Computed values

At the DFT-r2SCAN level, P substituting for C at the Si-core basal-plane 30° Shockley partial in silicon carbide (SiC) in P63mc (4H polytype, Burgers vector 1/3⟨1-100⟩, line along ⟨11-20⟩, glide plane (0001), core structure: glide set, with its core atoms paired along the line, one defect per 12.3 Å of line) shows a distance from P to its nearest atom (at the core, charge +1) of 2.13 Å, a Löwdin charge of P (at the core, charge +1) of -0.14 e, a distance of its best site from the core's centre (charge +1) of 2.8 Å and an excess Voronoi volume of its best site in the clean core (charge +1) of 7.5 %.
According to DFT-r2SCAN, phosphorus on the antimony sublattice at the Sb-core 30° Shockley partial dislocation in gallium antimonide (GaSb) in F-43m (Burgers vector 1/6⟨112⟩, line along ⟨110⟩, glide plane (111), core structure: glide set, with its core atoms paired along the line, one defect per 17.3 Å of line) has a distance from P to its nearest atom (in the bulk, charge 0) of 2.43 Å, a Löwdin charge of P (in the bulk, charge 0) of -0.05 e and a relaxation volume (in the bulk, charge 0) of -19.8 Å³.